Calculated properties

Rb2Yb5Si12 in P-4m2 by r2SCAN+rVV10 -> ρ 5.17 g cm⁻³, energy above the lowest-energy combination of other phases 41 meV atom⁻¹, cohesive energy 4.17 eV per atom, density of states at the Fermi energy 0.37 per eV per atom
DyThAsS2 in Pnma, spin polarisation off by r²SCAN -> ρ 7.52 g cm⁻³
Na3Zn2SbO6 in C2/m by r²SCAN -> ρ 5.21 g cm⁻³, energy above the lowest-energy combination of other phases -14 meV atom⁻¹, cohesive energy 3.93 eV per atom
BaPrFe2Si6 in P4mm by r²SCAN -> ρ 5.20 g cm⁻³, energy above the lowest-energy combination of other phases 197 meV atom⁻¹, density of states at the Fermi energy 0.34 per eV per atom
Cs3MgCl5 in I4/mcm by r²SCAN -> ρ 3.13 g cm⁻³, energy above the lowest-energy combination of other phases 3 meV atom⁻¹, cohesive energy 3.40 eV per atom
trisodium orthovanadate (Na3VO4) in Pmn21 by r²SCAN -> ρ 2.60 g cm⁻³, energy above the lowest-energy combination of other phases -101 meV atom⁻¹, cohesive energy 4.75 eV per atom [experiment: Na3VO4 (cubic): density 2.722 g/cm³]
BaCa4Te5 in P63/mmc by r2SCAN+rVV10 -> ρ 4.55 g cm⁻³, energy above the lowest-energy combination of other phases 29 meV atom⁻¹, cohesive energy 4.30 eV per atom
α-germanium(II) telluride in R3m by r2SCAN+D4 -> ρ 5.94 g cm⁻³, energy above the lowest-energy combination of other phases 20 meV atom⁻¹ [experiment: density 6.2 g/cm³ (rhombohedral, low-temperature, experimental density)]
Pt2CuGa in P4/mmm by r²SCAN -> ρ 15.54 g cm⁻³, energy above the lowest-energy combination of other phases 57 meV atom⁻¹, cohesive energy 4.98 eV per atom, density of states at the Fermi energy 0.22 per eV per atom
LaCoAl4 in Pmma by r²SCAN -> ρ 4.68 g cm⁻³, energy above the lowest-energy combination of other phases -3 meV atom⁻¹, cohesive energy 4.34 eV per atom, density of states at the Fermi energy 0.20 per eV per atom [experiment: density 4.61 g/cm³ (orthorhombic)]
AcAlF6 in R-3 by r2SCAN+rVV10 -> ρ 6.43 g cm⁻³, energy above the lowest-energy combination of other phases -9 meV atom⁻¹, cohesive energy 5.89 eV per atom
nordenskiöldine (CaSn(BO3)2) by r²SCAN -> ρ 4.17 g cm⁻³, energy above the lowest-energy combination of other phases -16 meV atom⁻¹, cohesive energy 6.11 eV per atom [experiment: density 4.189 g/cm³ (nordenskiöldine, X-ray density from cell)]
MnV2O7 in C2/m by r2SCAN+U -> ρ 3.40 g cm⁻³, energy above the lowest-energy combination of other phases 83 meV atom⁻¹
caesium tetrafluoroaluminate (CsAlF4) in P-62m by r²SCAN -> ρ 4.07 g cm⁻³, energy above the lowest-energy combination of other phases -15 meV atom⁻¹, cohesive energy 4.95 eV per atom
KHf2N3 in P-3m1 by r²SCAN -> ρ 8.75 g cm⁻³, energy above the lowest-energy combination of other phases -135 meV atom⁻¹, cohesive energy 6.27 eV per atom
ThNTe in I4/mmm, spin polarisation off by r2SCAN+rVV10 -> ρ 8.34 g cm⁻³, cohesive energy 6.29 eV per atom